{"compound": "Pd4PtMg", "space_group": "Cmmm, orthorhombic", "system": "neutral interstitial B, 36-atom supercell, elemental reference states", "method": "DFT-r2SCAN", "ΔE_f [eV]": -1.02}
{"compound": "KYGeS4", "space_group": "P21", "system": "neutral K vacancy, 28-atom cell, from the pure elements", "method": "optB88-vdW", "remark": "doubtful: it includes the strain energy of another functional's geometry", "ΔE_f [eV]": 4.17}
{"compound": "wurtzite InN", "space_group": "P63mc", "system": "neutral In vacancy, 36-atom cell, In-rich", "method": "DFT (LDA)", "remark": "doubtful: it includes the strain energy of another functional's geometry", "ΔE_f [eV]": 6.81}
{"compound": "Rb2Cu2STe", "space_group": "Amm2", "system": "neutral Rb vacancy (next to 4 Cu, 4 S and 1 Te), 36-atom cell, from the pure elements", "method": "DFT-r2SCAN", "ΔE_f [eV]": 2.70}
{"compound": "GaYGe", "space_group": "P3m1, trigonal", "system": "neutral Y vacancy, 24-atom supercell, elemental reference states", "method": "r2SCAN-L", "remark": "doubtful: it includes the strain energy of another functional's geometry", "ΔE_f [eV]": 2.74}
{"compound": "AuLa2Ge", "space_group": "P2_1/m, monoclinic", "system": "neutral La-on-Au antisite defect, 32-atom supercell, elemental reference states", "method": "DFT-PBEsol", "ΔE_f [eV]": 1.64}
{"compound": "Ga2In5As7", "space_group": "R3m, rhombohedral", "system": "neutral As vacancy (site 3 of 7), 42-atom supercell, elemental reference states", "method": "r2SCAN+D3(BJ)-ATM", "remark": "doubtful: it includes the strain energy of another functional's geometry", "ΔE_f [eV]": 2.73}
{"compound": "Zn5PtY2", "space_group": "P2_1/m, monoclinic", "system": "neutral Zn vacancy (7-fold site), 32-atom supercell, elemental reference states", "method": "DFT-PBEsol", "ΔE_f [eV]": 1.55}